When the reaction O-H* + GaMe3 → O-GaMe2* + CH4 (first ligand exchange) on OH-covered bixbyite In2O3(111), bridging OH site density 3.4 per nm² (1.78 nm² surface cell) is calculated with rev-vdW-DF2//r2SCAN+rVV10 (remark: not checked against measurements), the adsorption energy before reaction (negative if bound) is -1.14 eV, the reaction energy (from the separated reactants to the separated products) is -1.41 eV, the reaction energy (from the separated reactants to the separated products, at the best site found) is -1.93 eV, the reaction energy (from the separated reactants to the adsorbed products, before desorption) is -1.59 eV and the desorption energy of the gaseous product is 0.18 eV.